Computed values

Within transition-state theory on optB88-vdW//r2SCAN+rVV10, the reaction MoCl5 → MoCl4* + Cl* on unpassivated a-HfO2 slab without adsorbates (1.19 nm² cell, gas at 10 Pa) (remark: r2SCAN+rVV10 missed its lab check on sticking probabilities; an upper limit; no saddle was found; one patch of a glass that a learned potential made) is found to have a log10(r_net / s⁻¹) per site at 150 °C, competing reactions neglected of 4.2, a log10(r_net / s⁻¹) per site at 250 °C, competing reactions neglected of 4.1, a log10(r_net / s⁻¹) per site at 350 °C, competing reactions neglected of 4.1 and a log10(r_net / s⁻¹) per site at 450 °C, competing reactions neglected of 4.1.
The reaction [C2H3O2]* + HfCp(OMe)3 → OMe* + [C2H3O2]Hf(C5H5)(OMe)2 (HfCp(OMe)3 = (cyclopentadienyl)trimethoxohafnium) at a full inhibitor layer of acetic acid (bound by AcOH + NH2* → C2H3O2* + NH3; 4.3 per nm²), less one molecule per cell, on a-Si3N4 surface bearing 4.3 NH2 groups and 4.3 NH groups per nm² (1.16 nm² cell, gas at 10 Pa) was studied in transition-state theory on rev-vdW-DF2//r2SCAN+rVV10 (remark: not checked against measurements; its edge-sharing tetrahedra may be unusually reactive; one patch of a glass that a learned potential made; the slab has a lower form; with estimated vibrations), where its log10(r_net / s⁻¹) per site at 150 °C, competing reactions neglected equals -17.1, its log10(r_net / s⁻¹) per site at 250 °C, competing reactions neglected equals -15.1 and its log10(r_net / s⁻¹) per site at 350 °C, competing reactions neglected equals -13.7.
The reaction O-H* + Hf(NEtMe)4 → O-Hf(NEtMe)3* + HNEtMe (Hf(NEtMe)4 = tetrakis(ethylmethylamido)hafnium) on methylated amorphous SiO2 (a model of SiOCH), with 2.8 Si-CH3 and 1.4 OH per nm² (1.45 nm² cell, gas at 10 Pa) was studied in transition-state theory on rev-vdW-DF2//r2SCAN+rVV10 (remark: this method missed its lab check on sticking probabilities; an upper limit; no saddle was found; one patch of a glass that a learned potential made; the slab may have a lower form), where its log10(r_net / s⁻¹) per site at 150 °C, competing reactions neglected equals 4.1, its log10(r_net / s⁻¹) per site at 250 °C, competing reactions neglected equals 4.1, its log10(r_net / s⁻¹) per site at 350 °C, competing reactions neglected equals 4.0 and its log10(r_net / s⁻¹) per site at 450 °C, competing reactions neglected equals 4.0.
The reaction HfCp(OMe)3 → C8H13HfO3* + H* (by C-H scission; HfCp(OMe)3 = (cyclopentadienyl)trimethoxohafnium) at a full inhibitor layer of (dimethylamino)trimethylsilane (bound by SiMe3(NMe2) → SiC5H14N* + ½ H2; 1.9 per nm²) on bare Ru(0001) slab (1.57 nm² cell, gas at 10 Pa) was studied in transition-state theory on rev-vdW-DF2//r2SCAN+rVV10 (remark: not checked against measurements; assumes that the H is carried off; the inhibitors move aside, over an unknown barrier; with estimated vibrations), where its log10(r_net / s⁻¹) per site at 150 °C, competing reactions neglected equals -14.1, its log10(r_net / s⁻¹) per site at 250 °C, competing reactions neglected equals -12.6 and its log10(r_net / s⁻¹) per site at 350 °C, competing reactions neglected equals -11.5.
The reaction MoCl5 → MoCl5* (between the inhibitors) at a full inhibitor layer of ethanol (bound by EtOH → C2H5O* + ½ H2; 6.7 per nm²) on bare W(110) slab (1.48 nm² cell, gas at 10 Pa) was studied in transition-state theory on r2SCAN+rVV10 (remark: not checked against measurements; each molecule is taken to wait as the bound ion; from a constrained structure, not a true saddle; the adsorbed precursor is ionized, so this holds only at about one per cell; the inhibitors move aside, over an unknown barrier; the product can fall back, so it assumes a further step that takes 1 s; the top may be a constrained point on the way into the layer; with estimated vibrations), where its log10(r_net / s⁻¹) per site at 250 °C, competing reactions neglected equals -5.3, its log10(r_net / s⁻¹) per site at 400 °C, competing reactions neglected equals -3.2 and its log10(r_net / s⁻¹) per site at 550 °C, competing reactions neglected equals -3.6.
Within transition-state theory on HSE06-D3(BJ)//r2SCAN+rVV10, the reaction butanal → C4H7O* + H* (as an enolate) on amorphous Al2O3 with 7.2 OH per nm² (1.11 nm² cell, gas at 10 Pa) (remark: r2SCAN+rVV10 missed its lab check on sticking probabilities; a by-product's leaving isn't counted; includes a surface proton's move; one patch of a glass that a learned potential made; the product can fall back, so it assumes a further step that takes 1 s; the slab has a lower form; with estimated vibrations) is found to have a log10(r_net / s⁻¹) per site at 150 °C, competing reactions neglected of -10.3, a log10(r_net / s⁻¹) per site at 250 °C, competing reactions neglected of -11.2, a log10(r_net / s⁻¹) per site at 350 °C, competing reactions neglected of -11.7 and a log10(r_net / s⁻¹) per site at 450 °C, competing reactions neglected of -12.2.